Simulation summary

At the DFT-PBEsol level, neutral vanadium on the Hf site in Hf2O8TiV (P2/m, monoclinic) (relative to the pure elements, supercell of 24 atoms) (remark: doubtful) shows an E_form of 3.3 eV.